Computed values

According to r2SCAN+rVV10, the etch step (*Ge)2(*GeH)Ge(SH) + HCl(g) → (*Ge)2GeCl(SH) + *GeH2 (HCl breaking the Ge-Ge dimer bond) on Ge(100)-(2×1) with mixed SH/H termination, one SH and one H on every dimer, all SH on a common side of the row (site Ge with starting Ge–S and Ge–Ge distances of 2.26 and 2.45, 2.46, 2.50 Å, cell 1.28 nm²) (remark: this method missed its lab check on barriers; a lower path may exist) has an Ea from the adsorbed state of 1.36 eV, a transition state energy with respect to the separated reactants of 1.04 eV and a reverse reaction barrier of 1.45 eV. At the RPBE//r2SCAN+rVV10 level, the etch step *Zn + *OH + HF(g) + NH3(g) → *Zn-F + H2O(g) + NH3(g) (HF turning OH into H2O, with NH3 as the proton's relay, with its F going to Zn) on a-InGaZnO4 surface, OH coverage 6.9 nm⁻² (cell area 1.16 nm²) (remark: not checked against measurements; a higher saddle may lie on the way; one patch of a glass that a learned potential made; the saddle covers only a later part of the step; the surface is metastable, as it has a lower form) shows an energy barrier from the start of the reaction path of 0.05 eV and a transition state energy with respect to the separated reactants of -0.85 eV. According to HSE06-D3(BJ)//r2SCAN+rVV10, the reaction SiH3(NiPr2) → SiH3* + NiPr2* (dissociative adsorption) on bare anatase TiO2(101) (1.16 nm² cell) (remark: r2SCAN+rVV10 missed its lab check on barriers) has an activation energy Ea measured from the adsorbed state of 0.64 eV, a TS energy relative to isolated reactants of -0.43 eV, an Ea,rev of 0.75 eV and an overall barrier Eb (biggest climb from any state to a downstream state in the energy diagram) of 0.64 eV. According to RPBE//r2SCAN+rVV10, the etch step (*N)2(*NH)Si(CH3) + HF(g) → (*N)2(*NH)SiF + CH4(g) (HF replacing CH3) on β-Si3N4(0001) with NH2 and NH coverages of 6.0 and 6.0 nm⁻² (in-plane cell area of 1.50 nm²) (remark: r2SCAN+rVV10 missed its lab check on barriers; a higher saddle may lie on the way) has an Ea (from the adsorbed state) of 2.19 eV, a TS energy relative to isolated reactants of 1.70 eV and a reverse barrier from the adsorbed products of 3.54 eV. According to rev-vdW-DF2//r2SCAN+rVV10, the etch step (*O)SiF3 + H(g) → *O• + SiHF3(g) (H• breaking the last Si-O back bond, from the Si side; once the site has reacted with 1 HF) on F-covered SiO2(0001) (α-quartz, 9.7 F/nm²) (in-plane cell area of 1.44 nm²) (remark: r2SCAN+rVV10 missed its lab check on barriers; a lower path may exist; semilocal DFT tends to lower or remove radicals' barriers) has an Ea (from the adsorbed state) of 1.69 eV, a TS energy relative to isolated reactants of 1.66 eV, a reverse barrier from the adsorbed products of 0.28 eV and a maximum energy increase from any state to any later state along the reaction path, counting desorption of 1.80 eV. At the HSE06-D3(BJ)//r2SCAN+rVV10 level, the reaction O-H* + O-SiH(NMe2)2* → (O)2SiH(NMe2)* + HNMe2 (later ligand exchange; following O-H* + SiH(NMe2)3 → O-SiH(NMe2)2* + HNMe2; the grafted Si is bonded to one O of the surface) on hydroxylated (0001) surface of α-Al2O3 with a bridging OH density of 15.3 nm⁻² (surface supercell of 1.37 nm²) (remark: r2SCAN+rVV10 missed its lab check on barriers; a higher saddle may lie on the way; a lower path may exist) shows an activation barrier of 0.89 eV. At the HSE06-D3(BJ)//r2SCAN+rVV10 level, the reaction O-H* + O-InMe2* → (O)2InMe* + CH4 (later ligand exchange; following O-H* + InMe3 → O-InMe2* + CH4; the grafted In is bonded to one O and one OH of the surface) on hydroxylated monoclinic HfO2(-111) surface bearing 2.3 terminal OH and 2.3 bridging OH per nm² (simulation cell of area 1.31 nm²) (remark: r2SCAN+rVV10 missed its lab check on barriers) shows an activation energy of 1.68 eV and a reverse barrier from the adsorbed products of 1.25 eV. According to rev-vdW-DF2//r2SCAN+rVV10, the reaction BH3(g) → BH2* + H* (dissociative adsorption) at the two atoms of one dimer (bare Si and bare Si) on otherwise H-covered cubic SiC(001)-2×1 (3C polytype) (surface supercell of 1.52 nm²) (remark: r2SCAN+rVV10 missed its lab check on barriers) has an Ea from the adsorbed state of 0.21 eV, an ETS relative to separated reactants of -1.49 eV and an Ea,rev of 1.81 eV. According to HSE06-D3(BJ)//r2SCAN+rVV10, the reaction SbH3(g) → SbH2* + H* (dissociative adsorption; SbH2 goes to the Sn atom and H to the Ge atom) at the two atoms of one dimer (bare Ge and bare Sn) on otherwise H-covered Ge(001) with a (2×1) reconstruction (surface supercell of 2.56 nm²) (remark: r2SCAN+rVV10 missed its lab check on barriers; one fragment hasn't reached its own site) has an Ea from the adsorbed state of 0.59 eV and an ETS relative to separated reactants of -0.41 eV. At the rev-vdW-DF2//r2SCAN+rVV10 level, the reaction N-H* + AlH3(NEtMe2) → N-AlH2(NEtMe2)* + H2 (first ligand exchange) on NH2/H-terminated AlN(10-10) (one NH2 per surface Al, one H per surface N) (simulation cell of area 0.93 nm²) (remark: r2SCAN+rVV10 missed its lab check on barriers; a higher saddle may lie on the way) shows an activation energy Ea measured from the adsorbed state of 0.85 eV, a TS energy relative to isolated reactants of -0.05 eV and a reverse barrier from the adsorbed products of 0.90 eV. According to r2SCAN+rVV10, the reaction CCTBA → CO* + C11H10Co2O5* (dissociative adsorption) on bare Ru(0001) surface (surface supercell of 1.01 nm²) (remark: this method missed its lab check on barriers; no saddle was found) has an energy barrier measured from the start of the path of 0.00 eV. At the r2SCAN+rVV10 level, the reaction Si-H + CH3OH → Si-OCH3 + H2 of one molecule with one Si-H bond in amorphous Si:H at 10 at.% H concentration (cell composition H12Si108) (on average for 3 bonds taken as representative) (remark: barely checked against measurements; a learned potential made the glass; probably about 0.2 eV too low, to judge by coupled cluster on molecules) shows a barrier height from the molecule's lowest-energy configuration adjacent to the bond of 2.36 eV.